Relaxed structures from a DFT study of these cases, among others:
- the reaction O(surface) + 2 HCl(g) → 2 Cl(surface) + H2O(g) on initially bare rutile GeO2(110), after replacing 0.9 O per nm² by 2 Cl each
- the reaction O(surface) + Cl2(g) → 2 Cl(surface) + 1/2 O2(g) on initially bare rutile GeO2(110), after replacing 0.9 O per nm² by 2 Cl each
- the reaction O(surface) + 2 HCl(g) → 2 Cl(surface) + H2O(g) on initially bare rutile GeO2(110), after replacing 1.9 O per nm² by 2 Cl each
- the reaction O(surface) + Cl2(g) → 2 Cl(surface) + 1/2 O2(g) on initially bare rutile GeO2(110), after replacing 1.9 O per nm² by 2 Cl each
- the removal of one surface atom as GeCl4(g) on initially bare rutile GeO2(110), after replacing 1.9 O per nm² by 2 Cl each
- the reaction O(surface) + 2 HCl(g) → 2 Cl(surface) + H2O(g) on initially bare rutile GeO2(110), after replacing 2.8 O per nm² by 2 Cl each
- the reaction O(surface) + Cl2(g) → 2 Cl(surface) + 1/2 O2(g) on initially bare rutile GeO2(110), after replacing 2.8 O per nm² by 2 Cl each
- the removal of one surface atom as GeCl4(g) on initially bare rutile GeO2(110), after replacing 2.8 O per nm² by 2 Cl each

They can include metastable forms and reference structures, such as a clean host or a free molecule. Learned potentials proposed many of the starting structures, and made any amorphous part.

The surface at one coverage (Cl2Ge48O95), relaxed in r2SCAN+rVV10 with the first 72 atoms held:
145
Lattice="10.6193 0 0 3.3333 10.0826 0 0 0 31" pbc="T T F"
O 6.471 0.84 2
O 8.796 2.521 2
O 11.121 4.201 2
O 2.828 5.881 2
O 5.153 7.562 2
O 7.478 9.242 2
Ge 5.308 0 3.067
Ge 7.633 1.681 3.067
Ge 9.959 3.361 3.067
Ge 12.284 5.041 3.067
Ge 3.99 6.722 3.067
Ge 6.316 8.402 3.067
O 8.778 0.096 3.162
O 4.163 1.584 3.163
O 11.103 1.776 3.162
O 6.489 3.264 3.163
O 2.809 3.457 3.162
O 8.814 4.944 3.163
O 5.135 5.137 3.162
O 11.139 6.625 3.163
O 7.46 6.818 3.162
O 2.846 8.305 3.163
O 9.786 8.498 3.162
O 5.171 9.986 3.163
Ge 10.618 0 3.459
Ge 2.324 1.68 3.459
Ge 4.649 3.361 3.459
Ge 6.975 5.041 3.459
Ge 9.3 6.722 3.459
Ge 11.626 8.402 3.459
O 6.47 0.84 4.44
O 8.796 2.52 4.44
O 11.121 4.2 4.44
O 2.827 5.881 4.44
O 5.153 7.561 4.44
O 7.478 9.242 4.44
O 10.617 0 5.256
O 2.323 1.68 5.256
O 4.649 3.361 5.256
O 6.974 5.041 5.256
O 9.299 6.722 5.256
O 11.625 8.402 5.256
Ge 6.47 0.84 6.282
Ge 8.795 2.52 6.282
Ge 11.121 4.2 6.282
Ge 2.827 5.881 6.282
Ge 5.152 7.561 6.282
Ge 7.478 9.242 6.282
O 8.347 0.692 6.391
O 4.593 0.988 6.39
O 10.672 2.372 6.391
O 6.918 2.668 6.39
O 2.378 4.053 6.391
O 9.244 4.349 6.39
O 4.704 5.733 6.391
O 11.569 6.029 6.39
O 7.029 7.413 6.391
O 3.275 7.71 6.39
O 9.355 9.094 6.391
O 5.601 9.39 6.39
Ge 1.161 0.84 6.512
Ge 3.486 2.52 6.512
Ge 5.811 4.201 6.512
Ge 8.137 5.881 6.512
Ge 10.462 7.562 6.512
Ge 12.788 9.242 6.512
O 10.617 -0.001 7.677
O 2.323 1.68 7.677
O 4.649 3.36 7.677
O 6.974 5.041 7.677
O 9.3 6.721 7.677
O 11.625 8.402 7.677
O 11.115 4.203 8.245
O 2.818 5.888 8.25
O 5.162 7.557 8.244
O 6.473 0.83 8.264
O 8.771 2.515 8.258
O 7.501 9.254 8.258
Ge 9.949 3.346 9.393
Ge 1.664 5.034 9.413
Ge 3.992 6.723 9.412
Ge 6.325 8.417 9.393
Ge 5.334 0.028 9.485
O 8.753 0.14 9.536
O 4.189 1.543 9.545
Ge 7.601 1.657 9.485
O 11.067 1.826 9.528
O 6.516 3.223 9.537
O 2.767 3.512 9.531
O 5.091 5.193 9.524
O 2.89 8.252 9.523
O 5.207 9.937 9.528
Ge 0.001 -0.001 9.639
Ge 2.321 1.682 9.639
Ge 4.647 3.359 9.647
O 8.854 4.906 9.554
Ge 6.967 5.038 9.607
O 11.166 6.566 9.556
Ge 9.3 6.719 9.632
O 7.436 6.868 9.553
Ge 11.629 8.407 9.612
O 9.75 8.524 9.57
O 6.472 0.834 10.739
O 8.811 2.539 10.657
O 11.117 4.199 10.661
O 2.822 5.884 10.669
O 5.159 7.561 10.661
O 7.462 9.228 10.655
O 6.946 5.043 11.447
O 11.667 8.397 11.444
O 2.303 1.692 11.487
O 4.62 3.38 11.488
O 3.361 10.079 11.487
O 9.302 6.7 11.598
Ge 8.79 2.522 12.444
Ge 7.479 9.24 12.438
Ge 11.122 4.205 12.451
Ge 2.827 5.888 12.464
Ge 5.148 7.555 12.456
O 8.369 0.759 12.686
O 4.588 0.909 12.693
O 6.976 2.657 12.688
Ge 8.038 5.812 12.747
O 7.002 7.44 12.746
Ge 10.547 7.648 12.728
O 9.301 9.079 12.689
O 10.628 2.448 12.767
O 2.327 4.124 12.776
O 9.271 4.325 12.751
O 4.661 5.779 12.76
O 11.587 6.003 12.753
O 3.316 7.665 12.76
O 5.648 9.318 12.767
Ge 6.476 0.839 12.876
Ge 1.175 0.851 12.862
Ge 3.484 2.487 12.853
Ge 5.778 4.15 12.852
Ge 12.83 9.302 12.854
O 0.035 0.013 13.942
O 2.315 1.69 13.934
O 4.631 3.327 13.926
O 6.934 5.028 13.899
O 11.649 8.439 13.879
Cl 9.299 6.72 14.498
Cl 6.478 0.818 15.037

The surface at one coverage (Cl4Ge48O94), relaxed in r2SCAN+rVV10 with the first 72 atoms held:
146
Lattice="10.6193 0 0 3.3333 10.0826 0 0 0 31" pbc="T T F"
O 6.471 0.84 2
O 8.796 2.521 2
O 11.121 4.201 2
O 2.828 5.881 2
O 5.153 7.562 2
O 7.478 9.242 2
Ge 5.308 0 3.067
Ge 7.633 1.681 3.067
Ge 9.959 3.361 3.067
Ge 12.284 5.041 3.067
Ge 3.99 6.722 3.067
Ge 6.316 8.402 3.067
O 8.778 0.096 3.162
O 4.163 1.584 3.163
O 11.103 1.776 3.162
O 6.489 3.264 3.163
O 2.809 3.457 3.162
O 8.814 4.944 3.163
O 5.135 5.137 3.162
O 11.139 6.625 3.163
O 7.46 6.818 3.162
O 2.846 8.305 3.163
O 9.786 8.498 3.162
O 5.171 9.986 3.163
Ge 10.618 0 3.459
Ge 2.324 1.68 3.459
Ge 4.649 3.361 3.459
Ge 6.975 5.041 3.459
Ge 9.3 6.722 3.459
Ge 11.626 8.402 3.459
O 6.47 0.84 4.44
O 8.796 2.52 4.44
O 11.121 4.2 4.44
O 2.827 5.881 4.44
O 5.153 7.561 4.44
O 7.478 9.242 4.44
O 10.617 0 5.256
O 2.323 1.68 5.256
O 4.649 3.361 5.256
O 6.974 5.041 5.256
O 9.299 6.722 5.256
O 11.625 8.402 5.256
Ge 6.47 0.84 6.282
Ge 8.795 2.52 6.282
Ge 11.121 4.2 6.282
Ge 2.827 5.881 6.282
Ge 5.152 7.561 6.282
Ge 7.478 9.242 6.282
O 8.347 0.692 6.391
O 4.593 0.988 6.39
O 10.672 2.372 6.391
O 6.918 2.668 6.39
O 2.378 4.053 6.391
O 9.244 4.349 6.39
O 4.704 5.733 6.391
O 11.569 6.029 6.39
O 7.029 7.413 6.391
O 3.275 7.71 6.39
O 9.355 9.094 6.391
O 5.601 9.39 6.39
Ge 1.161 0.84 6.512
Ge 3.486 2.52 6.512
Ge 5.811 4.201 6.512
Ge 8.137 5.881 6.512
Ge 10.462 7.562 6.512
Ge 12.788 9.242 6.512
O 10.617 -0.001 7.677
O 2.323 1.68 7.677
O 4.649 3.36 7.677
O 6.974 5.041 7.677
O 9.3 6.721 7.677
O 11.625 8.402 7.677
O 6.451 0.827 8.25
O 8.809 2.53 8.251
O 11.125 4.204 8.266
O 2.808 5.868 8.25
O 5.166 7.572 8.251
O 7.482 9.245 8.266
Ge 7.632 1.679 9.373
Ge 3.989 6.721 9.372
O 8.738 0.133 9.545
O 11.067 1.821 9.525
O 6.51 3.216 9.546
Ge 9.986 3.381 9.484
O 8.844 4.897 9.526
Ge 12.257 5.022 9.483
O 5.095 5.174 9.545
O 7.424 6.862 9.525
O 2.867 8.257 9.546
Ge 6.343 8.422 9.484
O 5.201 9.938 9.526
Ge 8.614 10.063 9.483
Ge 0.001 0.002 9.604
O 4.203 1.553 9.565
Ge 2.319 1.677 9.613
Ge 4.65 3.362 9.62
O 2.792 3.505 9.564
Ge 6.977 5.043 9.604
O 11.179 6.594 9.565
Ge 9.295 6.719 9.613
Ge 11.626 8.403 9.62
O 9.769 8.546 9.564
O 6.491 0.855 10.643
O 8.771 2.503 10.646
O 2.848 5.896 10.643
O 5.128 7.544 10.646
O 11.124 4.203 10.742
O 7.481 9.245 10.742
O 2.305 1.668 11.446
O 9.281 6.709 11.446
O 6.972 5.04 11.45
O 13.948 10.081 11.45
O 4.665 3.373 11.593
O 11.642 8.414 11.593
Ge 6.468 0.839 12.422
Ge 8.803 2.526 12.434
Ge 2.825 5.88 12.422
Ge 5.16 7.567 12.433
O 8.309 0.737 12.75
O 4.657 0.994 12.689
O 10.61 2.375 12.683
Ge 3.41 2.466 12.719
O 6.95 2.618 12.749
O 2.404 4.112 12.689
O 9.226 4.289 12.683
O 4.666 5.779 12.75
O 11.633 6.035 12.689
O 6.967 7.416 12.683
Ge 10.386 7.507 12.719
O 3.307 7.66 12.75
O 9.38 9.153 12.689
O 5.583 9.33 12.683
Ge 1.149 0.832 12.839
Ge 5.887 4.256 12.757
Ge 8.126 5.874 12.839
Ge 12.864 9.297 12.757
Ge 11.114 4.196 12.858
Ge 7.471 9.238 12.858
O 10.617 0 13.914
O 2.318 1.676 13.875
O 6.974 5.042 13.914
O 9.294 6.718 13.875
Cl 4.647 3.359 14.502
Cl 11.623 8.401 14.502
Cl 11.135 4.211 15.024
Cl 7.492 9.252 15.024

The surface at one coverage (Cl6Ge48O93), relaxed in r2SCAN+rVV10 with the first 72 atoms held:
147
Lattice="10.6193 0 0 3.3333 10.0826 0 0 0 31" pbc="T T F"
O 6.471 0.84 2
O 8.796 2.521 2
O 11.121 4.201 2
O 2.828 5.881 2
O 5.153 7.562 2
O 7.478 9.242 2
Ge 5.308 0 3.067
Ge 7.633 1.681 3.067
Ge 9.959 3.361 3.067
Ge 12.284 5.041 3.067
Ge 3.99 6.722 3.067
Ge 6.316 8.402 3.067
O 8.778 0.096 3.162
O 4.163 1.584 3.163
O 11.103 1.776 3.162
O 6.489 3.264 3.163
O 2.809 3.457 3.162
O 8.814 4.944 3.163
O 5.135 5.137 3.162
O 11.139 6.625 3.163
O 7.46 6.818 3.162
O 2.846 8.305 3.163
O 9.786 8.498 3.162
O 5.171 9.986 3.163
Ge 10.618 0 3.459
Ge 2.324 1.68 3.459
Ge 4.649 3.361 3.459
Ge 6.975 5.041 3.459
Ge 9.3 6.722 3.459
Ge 11.626 8.402 3.459
O 6.47 0.84 4.44
O 8.796 2.52 4.44
O 11.121 4.2 4.44
O 2.827 5.881 4.44
O 5.153 7.561 4.44
O 7.478 9.242 4.44
O 10.617 0 5.256
O 2.323 1.68 5.256
O 4.649 3.361 5.256
O 6.974 5.041 5.256
O 9.299 6.722 5.256
O 11.625 8.402 5.256
Ge 6.47 0.84 6.282
Ge 8.795 2.52 6.282
Ge 11.121 4.2 6.282
Ge 2.827 5.881 6.282
Ge 5.152 7.561 6.282
Ge 7.478 9.242 6.282
O 8.347 0.692 6.391
O 4.593 0.988 6.39
O 10.672 2.372 6.391
O 6.918 2.668 6.39
O 2.378 4.053 6.391
O 9.244 4.349 6.39
O 4.704 5.733 6.391
O 11.569 6.029 6.39
O 7.029 7.413 6.391
O 3.275 7.71 6.39
O 9.355 9.094 6.391
O 5.601 9.39 6.39
Ge 1.161 0.84 6.512
Ge 3.486 2.52 6.512
Ge 5.811 4.201 6.512
Ge 8.137 5.881 6.512
Ge 10.462 7.562 6.512
Ge 12.788 9.242 6.512
O 10.617 -0.001 7.677
O 2.323 1.68 7.677
O 4.649 3.36 7.677
O 6.974 5.041 7.677
O 9.3 6.721 7.677
O 11.625 8.402 7.677
O 6.458 0.856 8.254
O 8.797 2.518 8.264
O 11.109 4.217 8.254
O 2.829 5.878 8.264
O 5.14 7.578 8.254
O 7.48 9.239 8.264
Ge 5.326 0.018 9.462
O 8.738 0.132 9.539
Ge 7.609 1.668 9.461
O 11.081 1.826 9.539
Ge 9.977 3.379 9.462
O 2.769 3.493 9.539
Ge 12.26 5.029 9.461
O 5.113 5.186 9.539
Ge 4.008 6.74 9.462
O 7.42 6.854 9.539
Ge 6.292 8.39 9.461
O 9.764 8.547 9.539
Ge 10.615 0.002 9.581
O 4.177 1.541 9.56
Ge 2.316 1.69 9.617
O 6.524 3.237 9.56
Ge 4.647 3.363 9.58
O 8.827 4.902 9.56
Ge 6.967 5.05 9.617
O 11.175 6.598 9.56
Ge 9.298 6.724 9.58
O 2.859 8.262 9.56
Ge 11.618 8.411 9.617
O 5.207 9.959 9.56
O 8.809 2.502 10.64
O 2.84 5.863 10.64
O 7.491 9.224 10.64
O 6.467 0.844 10.724
O 11.118 4.205 10.724
O 5.15 7.566 10.724
O 10.604 0.017 11.42
O 4.636 3.378 11.42
O 9.286 6.739 11.42
O 2.291 1.725 11.58
O 6.942 5.086 11.58
O 11.592 8.447 11.58
Ge 8.794 2.523 12.414
Ge 2.825 5.884 12.414
Ge 7.476 9.245 12.414
O 4.559 0.945 12.638
O 6.97 2.688 12.638
O 9.209 4.306 12.638
O 11.621 6.049 12.638
O 3.241 7.667 12.638
O 5.652 9.41 12.638
Ge 1.097 0.811 12.727
O 8.343 0.752 12.71
O 10.616 2.395 12.71
Ge 3.532 2.571 12.727
O 2.375 4.113 12.71
Ge 5.748 4.172 12.727
O 4.647 5.755 12.71
Ge 8.183 5.932 12.727
O 7.026 7.474 12.71
Ge 10.399 7.533 12.727
O 9.298 9.116 12.71
Ge 12.834 9.293 12.727
Ge 6.447 0.873 12.817
Ge 11.097 4.233 12.817
Ge 5.129 7.594 12.816
O 4.665 3.337 13.858
O 9.316 6.698 13.858
O 3.348 10.059 13.858
Cl 2.346 1.648 14.485
Cl 6.997 5.009 14.485
Cl 11.648 8.37 14.485
Cl 6.39 0.948 14.997
Cl 11.041 4.309 14.997
Cl 5.073 7.669 14.997

The surface at one coverage (Cl8Ge48O92), relaxed in r2SCAN+rVV10 with the first 72 atoms held:
148
Lattice="10.6193 0 0 3.3333 10.0826 0 0 0 31" pbc="T T F"
O 6.471 0.84 2
O 8.796 2.521 2
O 11.121 4.201 2
O 2.828 5.881 2
O 5.153 7.562 2
O 7.478 9.242 2
Ge 5.308 0 3.067
Ge 7.633 1.681 3.067
Ge 9.959 3.361 3.067
Ge 12.284 5.041 3.067
Ge 3.99 6.722 3.067
Ge 6.316 8.402 3.067
O 8.778 0.096 3.162
O 4.163 1.584 3.163
O 11.103 1.776 3.162
O 6.489 3.264 3.163
O 2.809 3.457 3.162
O 8.814 4.944 3.163
O 5.135 5.137 3.162
O 11.139 6.625 3.163
O 7.46 6.818 3.162
O 2.846 8.305 3.163
O 9.786 8.498 3.162
O 5.171 9.986 3.163
Ge 10.618 0 3.459
Ge 2.324 1.68 3.459
Ge 4.649 3.361 3.459
Ge 6.975 5.041 3.459
Ge 9.3 6.722 3.459
Ge 11.626 8.402 3.459
O 6.47 0.84 4.44
O 8.796 2.52 4.44
O 11.121 4.2 4.44
O 2.827 5.881 4.44
O 5.153 7.561 4.44
O 7.478 9.242 4.44
O 10.617 0 5.256
O 2.323 1.68 5.256
O 4.649 3.361 5.256
O 6.974 5.041 5.256
O 9.299 6.722 5.256
O 11.625 8.402 5.256
Ge 6.47 0.84 6.282
Ge 8.795 2.52 6.282
Ge 11.121 4.2 6.282
Ge 2.827 5.881 6.282
Ge 5.152 7.561 6.282
Ge 7.478 9.242 6.282
O 8.347 0.692 6.391
O 4.593 0.988 6.39
O 10.672 2.372 6.391
O 6.918 2.668 6.39
O 2.378 4.053 6.391
O 9.244 4.349 6.39
O 4.704 5.733 6.391
O 11.569 6.029 6.39
O 7.029 7.413 6.391
O 3.275 7.71 6.39
O 9.355 9.094 6.391
O 5.601 9.39 6.39
Ge 1.161 0.84 6.512
Ge 3.486 2.52 6.512
Ge 5.811 4.201 6.512
Ge 8.137 5.881 6.512
Ge 10.462 7.562 6.512
Ge 12.788 9.242 6.512
O 10.617 -0.001 7.677
O 2.323 1.68 7.677
O 4.649 3.36 7.677
O 6.974 5.041 7.677
O 9.3 6.721 7.677
O 11.625 8.402 7.677
O 6.458 0.856 8.246
O 2.838 5.865 8.246
O 8.814 2.532 8.277
O 11.102 4.189 8.276
O 5.169 7.576 8.277
O 7.46 9.228 8.276
Ge 7.661 1.696 9.439
Ge 12.255 5.025 9.439
Ge 4.014 6.744 9.439
Ge 8.616 10.06 9.439
O 8.736 0.128 9.529
O 11.18 6.593 9.53
O 2.862 8.257 9.53
O 9.768 8.547 9.529
O 4.183 1.55 9.571
Ge 2.317 1.675 9.602
O 11.082 1.818 9.553
O 6.513 3.234 9.571
Ge 4.648 3.36 9.578
Ge 9.958 3.361 9.566
O 2.784 3.487 9.571
O 8.834 4.903 9.553
Ge 6.98 5.046 9.602
O 5.114 5.171 9.571
Ge 9.303 6.724 9.571
O 7.427 6.851 9.553
Ge 6.315 8.402 9.566
Ge 11.625 8.402 9.591
O 5.203 9.953 9.553
Ge 13.947 10.08 9.571
O 6.452 0.865 10.61
O 2.845 5.856 10.609
O 8.775 2.505 10.74
O 11.141 4.217 10.74
O 5.131 7.547 10.74
O 7.499 9.256 10.74
O 9.327 6.742 11.398
O 13.922 10.062 11.398
O 2.299 1.663 11.543
O 4.648 3.361 11.53
O 6.997 5.058 11.543
O 11.624 8.402 11.536
Ge 6.461 0.852 12.379
Ge 2.836 5.869 12.379
O 8.265 0.685 12.605
O 10.674 2.391 12.637
O 9.242 4.331 12.637
O 11.651 6.036 12.605
O 7.011 7.418 12.637
O 3.244 7.635 12.604
O 9.386 9.169 12.605
O 5.619 9.386 12.637
Ge 1.061 0.768 12.689
O 4.631 1.02 12.671
Ge 3.461 2.503 12.673
O 6.876 2.643 12.67
O 2.421 4.078 12.671
Ge 5.835 4.218 12.673
O 4.666 5.701 12.671
Ge 8.236 5.953 12.689
Ge 10.436 7.543 12.697
Ge 12.813 9.261 12.697
Ge 8.807 2.498 12.782
Ge 11.109 4.223 12.783
Ge 5.135 7.58 12.782
Ge 7.495 9.224 12.783
O 9.34 6.751 13.825
O 13.909 10.053 13.825
Cl 2.246 1.624 14.436
Cl 7.051 5.097 14.436
Cl 4.649 3.361 14.475
Cl 11.625 8.402 14.475
Cl 8.682 2.3 14.962
Cl 11.234 4.421 14.962
Cl 4.907 7.523 14.962
Cl 7.722 9.281 14.962

The surface at one coverage (Cl12Ge48O90), relaxed in r2SCAN+rVV10 with the first 72 atoms held:
150
Lattice="10.6193 0 0 3.3333 10.0826 0 0 0 31" pbc="T T F"
O 6.471 0.84 2
O 8.796 2.521 2
O 11.121 4.201 2
O 2.828 5.881 2
O 5.153 7.562 2
O 7.478 9.242 2
Ge 5.308 0 3.067
Ge 7.633 1.681 3.067
Ge 9.959 3.361 3.067
Ge 12.284 5.041 3.067
Ge 3.99 6.722 3.067
Ge 6.316 8.402 3.067
O 8.778 0.096 3.162
O 4.163 1.584 3.163
O 11.103 1.776 3.162
O 6.489 3.264 3.163
O 2.809 3.457 3.162
O 8.814 4.944 3.163
O 5.135 5.137 3.162
O 11.139 6.625 3.163
O 7.46 6.818 3.162
O 2.846 8.305 3.163
O 9.786 8.498 3.162
O 5.171 9.986 3.163
Ge 10.618 0 3.459
Ge 2.324 1.68 3.459
Ge 4.649 3.361 3.459
Ge 6.975 5.041 3.459
Ge 9.3 6.722 3.459
Ge 11.626 8.402 3.459
O 6.47 0.84 4.44
O 8.796 2.52 4.44
O 11.121 4.2 4.44
O 2.827 5.881 4.44
O 5.153 7.561 4.44
O 7.478 9.242 4.44
O 10.617 0 5.256
O 2.323 1.68 5.256
O 4.649 3.361 5.256
O 6.974 5.041 5.256
O 9.299 6.722 5.256
O 11.625 8.402 5.256
Ge 6.47 0.84 6.282
Ge 8.795 2.52 6.282
Ge 11.121 4.2 6.282
Ge 2.827 5.881 6.282
Ge 5.152 7.561 6.282
Ge 7.478 9.242 6.282
O 8.347 0.692 6.391
O 4.593 0.988 6.39
O 10.672 2.372 6.391
O 6.918 2.668 6.39
O 2.378 4.053 6.391
O 9.244 4.349 6.39
O 4.704 5.733 6.391
O 11.569 6.029 6.39
O 7.029 7.413 6.391
O 3.275 7.71 6.39
O 9.355 9.094 6.391
O 5.601 9.39 6.39
Ge 1.161 0.84 6.512
Ge 3.486 2.52 6.512
Ge 5.811 4.201 6.512
Ge 8.137 5.881 6.512
Ge 10.462 7.562 6.512
Ge 12.788 9.242 6.512
O 10.617 -0.001 7.677
O 2.323 1.68 7.677
O 4.649 3.36 7.677
O 6.974 5.041 7.677
O 9.3 6.721 7.677
O 11.625 8.402 7.677
O 11.145 4.157 8.243
O 2.861 5.843 8.239
O 6.517 0.773 8.272
O 8.834 2.463 8.263
O 5.193 7.511 8.259
O 7.526 9.176 8.27
O 4.229 1.491 9.408
Ge 7.65 1.655 9.427
O 6.556 3.191 9.439
Ge 9.975 3.34 9.416
Ge 1.684 5.012 9.408
O 11.195 6.551 9.447
Ge 4.007 6.697 9.41
Ge 6.335 8.376 9.425
O 5.215 9.899 9.448
Ge 8.662 10.051 9.443
O 2.781 3.492 9.536
O 8.847 4.852 9.472
O 2.923 8.245 9.477
O 8.759 0.122 9.634
Ge 2.339 1.66 9.584
O 11.076 1.808 9.601
Ge 4.661 3.338 9.575
O 5.116 5.171 9.598
Ge 9.313 6.691 9.644
O 7.441 6.841 9.628
O 9.763 8.533 9.641
Ge 6.993 4.998 9.708
Ge 11.652 8.378 9.653
Ge 3.363 10.055 9.712
O 8.786 2.52 10.706
O 11.095 4.23 10.693
O 2.812 5.906 10.68
O 5.163 7.57 10.698
O 7.424 9.282 10.746
O 6.45 0.906 10.753
O 2.452 1.546 11.369
O 4.731 3.2 11.357
O 7.126 4.751 11.526
O 9.416 6.506 11.45
O 11.809 8.214 11.465
O 3.538 9.867 11.532
Ge 5.667 1.936 12.048
Ge 3.343 0.246 12.053
Ge 10.37 5.212 12.07
Ge 12.754 6.9 12.063
Ge 8.581 2.705 12.481
Ge 5.097 7.767 12.484
O 11.779 5.754 12.938
O 4.726 0.796 12.962
O 6.91 2.665 13.029
O 9.617 3.976 13.016
O 3.564 7.167 12.985
O 5.654 9.329 13.034
Ge 10.641 0.511 13.112
Ge 6.412 5.054 13.107
O 6.354 6.809 13.137
O 9.039 1.197 13.155
Cl 4.551 4.396 13.942
Cl 1.298 1.996 13.977
O 3.224 9.338 14.311
O 7.539 4.814 14.432
Cl 9.482 7.306 14.767
Ge 8.002 6.033 15.588
Ge 13.172 9.188 15.903
O 12.9 7.465 15.958
Cl 8.036 0.182 16.141
Cl 12.042 4.539 16.317
Cl 6.383 7.164 16.358
O 8.765 5.143 16.882
Cl 6.232 3.272 17.324
Ge 12.571 6.349 17.261
Cl 3.961 9.792 17.362
Ge 7.977 4.184 18.113
Cl 3.674 6.059 18.453
Cl 11.009 7.097 18.48
Cl 9.381 2.734 18.715
Cl 7.45 5.423 19.745

The surface at one coverage (Cl12Ge48O90), relaxed in r2SCAN+rVV10 with the first 72 atoms held:
150
Lattice="10.6193 0 0 3.3333 10.0826 0 0 0 31" pbc="T T F"
O 6.471 0.84 2
O 8.796 2.521 2
O 11.121 4.201 2
O 2.828 5.881 2
O 5.153 7.562 2
O 7.478 9.242 2
Ge 5.308 0 3.067
Ge 7.633 1.681 3.067
Ge 9.959 3.361 3.067
Ge 12.284 5.041 3.067
Ge 3.99 6.722 3.067
Ge 6.316 8.402 3.067
O 8.778 0.096 3.162
O 4.163 1.584 3.163
O 11.103 1.776 3.162
O 6.489 3.264 3.163
O 2.809 3.457 3.162
O 8.814 4.944 3.163
O 5.135 5.137 3.162
O 11.139 6.625 3.163
O 7.46 6.818 3.162
O 2.846 8.305 3.163
O 9.786 8.498 3.162
O 5.171 9.986 3.163
Ge 10.618 0 3.459
Ge 2.324 1.68 3.459
Ge 4.649 3.361 3.459
Ge 6.975 5.041 3.459
Ge 9.3 6.722 3.459
Ge 11.626 8.402 3.459
O 6.47 0.84 4.44
O 8.796 2.52 4.44
O 11.121 4.2 4.44
O 2.827 5.881 4.44
O 5.153 7.561 4.44
O 7.478 9.242 4.44
O 10.617 0 5.256
O 2.323 1.68 5.256
O 4.649 3.361 5.256
O 6.974 5.041 5.256
O 9.299 6.722 5.256
O 11.625 8.402 5.256
Ge 6.47 0.84 6.282
Ge 8.795 2.52 6.282
Ge 11.121 4.2 6.282
Ge 2.827 5.881 6.282
Ge 5.152 7.561 6.282
Ge 7.478 9.242 6.282
O 8.347 0.692 6.391
O 4.593 0.988 6.39
O 10.672 2.372 6.391
O 6.918 2.668 6.39
O 2.378 4.053 6.391
O 9.244 4.349 6.39
O 4.704 5.733 6.391
O 11.569 6.029 6.39
O 7.029 7.413 6.391
O 3.275 7.71 6.39
O 9.355 9.094 6.391
O 5.601 9.39 6.39
Ge 1.161 0.84 6.512
Ge 3.486 2.52 6.512
Ge 5.811 4.201 6.512
Ge 8.137 5.881 6.512
Ge 10.462 7.562 6.512
Ge 12.788 9.242 6.512
O 10.617 -0.001 7.677
O 2.323 1.68 7.677
O 4.649 3.36 7.677
O 6.974 5.041 7.677
O 9.3 6.721 7.677
O 11.625 8.402 7.677
O 8.816 2.481 8.192
O 6.52 0.8 8.277
O 11.095 4.177 8.28
O 2.82 5.869 8.255
O 5.182 7.556 8.277
O 7.52 9.21 8.275
Ge 5.329 0.012 9.433
O 4.208 1.524 9.44
Ge 7.663 1.735 9.448
O 6.514 3.224 9.449
Ge 1.658 4.983 9.41
Ge 4.014 6.695 9.399
Ge 6.342 8.405 9.45
O 11.096 1.816 9.54
Ge 9.905 3.3 9.487
O 2.761 3.502 9.528
O 8.835 4.893 9.495
O 5.086 5.2 9.499
O 2.917 8.231 9.529
Ge 11.659 8.368 9.545
O 5.194 9.907 9.541
O 8.725 0.067 9.617
Ge 2.325 1.681 9.624
Ge 4.651 3.347 9.599
Ge 6.979 5.032 9.643
O 11.225 6.574 9.551
O 7.452 6.889 9.601
Ge 10.614 0.018 9.678
Ge 9.304 6.695 9.693
O 9.792 8.524 9.683
O 8.782 2.48 10.642
O 6.442 0.89 10.697
O 11.079 4.222 10.745
O 2.859 5.862 10.706
O 5.2 7.572 10.75
O 7.453 9.323 10.746
O 2.459 1.609 11.431
O 4.652 3.268 11.387
O 6.915 5.039 11.444
O 10.575 0.077 11.512
O 9.47 6.514 11.507
O 12.041 8.178 11.689
Ge 3.415 0.33 12.055
Ge 10.371 5.17 12.117
Ge 2.319 6.706 12.167
Ge 5.874 4.017 12.37
Ge 6.411 1.135 12.47
Ge 5.286 7.778 12.525
Ge 12.612 9.716 12.559
O 7.69 0.136 13.04
O 4.825 0.662 13.027
O 6.867 2.708 12.999
O 11.826 5.691 13.001
O 3.714 7.223 13.045
O 5.688 9.396 12.999
O 9.562 4.064 13.163
O 6.577 6.853 13.189
Cl 4.773 4.609 14.088
Cl 13.414 9.588 14.513
Cl 9.212 7.925 14.568
Ge 7.399 6.847 14.716
Cl 1.833 2.747 14.81
Ge 9.129 4.193 14.846
O 7.704 5.168 15.066
O 8.842 2.574 15.418
O 10.398 4.953 15.781
O 6.27 7.484 15.879
Cl 5.991 1.343 16.04
Ge 11.918 4.227 16.233
Cl 2.678 5.818 16.364
Ge 7.848 2.06 16.761
Cl 2.643 0.097 17.411
Ge 6.478 8.131 17.49
Cl 8.876 0.506 17.754
Cl 11.703 3.31 18.131
Cl 7.532 3.678 18.097
Cl 8.469 7.843 18.153
Cl 5.14 7.105 18.76
